Computed values

Task: estimate the r2SCAN result for Ti2Cr2CN3 (space group Cmm2) (+1.5% uniaxial strain along [001]).
Answer: maximum first-shell Cr–neighbour separation r_max 2.185 Å and mean transverse strain ε_trans -0.253 %

Task: estimate the r2SCAN result for MoCrSb4 (space group Cm) (+2.4% biaxial strain in the (001) plane).
Answer: maximum first-shell Cr–neighbour separation r_max 3.091 Å and out-of-plane strain normal to (001) -1.484 %

Q: What does r2SCAN+rVV10 give for CrFCl2 (space group Immm, No. 71) (-1% biaxial strain in the (001) plane)?
A: The maximum first-shell Cr–neighbour separation r_max is 1.898 Å and the out-of-plane strain normal to (001) is 0.928 %.

Q: What does r2SCAN give for orthorhombic trichromium dicarbide (at 1.5 GPa)?
A: The maximum first-shell Cr–neighbour separation r_max is 2.103 Å and the dilatation ΔV/V is -0.453 %.

Q: What does r2SCAN+rVV10 give for AgCrP2S6 (silver chromium thiophosphate) (space group P2/c, No. 13) (+2.4% uniaxial strain along [001]) (remark: not the ground state)?
A: The maximum first-shell Cr–neighbour separation r_max is 2.469 Å and the mean transverse strain ε_trans is -0.529 %.

Task: estimate the r2SCAN result for CrCo2 (space group Cmcm, No. 63) (-2% biaxial strain in the (001) plane).
Answer: maximum first-shell Cr–neighbour separation r_max 2.433 Å and out-of-plane strain normal to (001) 1.175 %